Simulation summary

Crystal & Symmetry & System & Method & Atomic volume [Å³/atom] \\
\hline
orthorhombic Mg$_{3}$HgO$_{4}$ & Cmmm & (100) plane strained biaxially by -1.5% & DFT-PBE & 10.9 \\
tetragonal CSi$_{3}$ & P$\bar{4}$m2 & - & PET-OMat-S (machine-learned potential) & 14.9 \\